Computed values

Compound & Space group & Case & Functional & Remark & Surface energy σ [J m-2] \\
\hline
hexagonal ScMgGa(20-21) surface & P-62m & - & DFT (PBE) & - & 1.16 \\
orthorhombic YPd2Si(201) surface & Pnma & - & r2SCAN meta-GGA & - & 1.45 \\
Cr3Si-type Ti3Hg(210) surface & - & - & r²SCAN+rVV10 & - & 2.35 \\
geikielite (MgTiO3) & R-3 & (0001) face & r2SCAN meta-GGA & - & 1.21 \\
tetragonal Li2PbZnO4(100) surface & I-4 & - & r²SCAN+rVV10 & - & 1.40 \\
cubic Pa(331) surface & Fm-3m & - & r2SCAN meta-GGA & - & 1.78 \\
tetragonal La2As(101) surface & I4/mmm & - & DFT (PBE) & - & 0.80 \\
LaSn & Cmcm & (010) surface & DFT (PBE) & - & 0.60 \\
tetragonal ThCoSi3(112) surface & I4mm & treated as non-magnetic & r²SCAN+rVV10 & - & 1.66 \\
ScMoRu2 & Fm-3m & (110) surface & r²SCAN+rVV10 & - & 2.15 \\
hexagonal LaRu2(0001) surface & P63/mmc & same orientation, cut at a different position & DFT (PBE) & - & 1.33 \\
orthorhombic LuMgHfN3(101) surface & Imm2 & - & r2SCAN meta-GGA & may be polar & 2.06 \\
rock-salt YbSe & Fm-3m & (100) surface & r²SCAN+rVV10 & - & 0.71 \\
CuAl2-type Ta2Ni(101) surface & I4/mcm & treated as non-magnetic & r2SCAN meta-GGA & - & 3.00 \\
rhombohedral Ba2Y2Cu13(0001) surface & R-3m & - & r2SCAN meta-GGA & - & 0.16 \\
cubic SrCaPt(111) surface & F-43m & - & DFT (PBE) & - & 0.49 \\
tetragonal CuXeI(001) surface & P4/nmm & - & r²SCAN+D4 & - & 0.05 \\
hexagonal La2Be3Si(11-20) surface & P6/mmm & - & r2SCAN meta-GGA & - & 1.33 \\
triclinic WMo7N12(11-2-1) surface & P1 & - & r2SCAN meta-GGA & - & 2.69 \\
Y3SnC & Pm-3m & (310) surface & r²SCAN+rVV10 & - & 1.48 \\
orthorhombic BaGa2SiTe6(110) surface & I222 & - & r²SCAN+rVV10 & - & 0.33 \\
hexagonal Sr2Ga3Al(10-13) surface & P-6m2 & - & r2SCAN meta-GGA & - & 0.96 \\
rock-salt ZrO(311) surface & Fm-3m & - & r²SCAN+rVV10 & perhaps lowered by a distortion & 0.92 \\
cubic CsPt(100) surface & Pm-3m & - & DFT (PBE) & perhaps lowered by a distortion & 0.22 \\
monoclinic MgAu9(100) surface & P2/m & - & r2SCAN meta-GGA & - & 0.99 \\
orthorhombic Zn(OH)2(110) surface & P212121 & - & r²SCAN+rVV10 & - & 0.74 \\
Ni3InN & Pm-3m & (111) surface, no spin & r²SCAN+rVV10 & - & 1.84 \\
orthorhombic BOF(100) surface & Pmn21 & - & r²SCAN+D4 & - & 0.20 \\
Heusler TmPd2In(111) surface & - & - & r2SCAN meta-GGA & - & 1.43 \\
monoclinic HfZr2(10-1) surface & C2/m & - & r2SCAN meta-GGA & - & 2.04 \\
tetragonal SrCu4Sn2(100) surface & I4/mcm & same orientation, cut at a different position & DFT (PBE) & - & 0.83 \\
orthorhombic Ba2Si(010) surface & Pnma & - & DFT (PBE) & - & 0.48 \\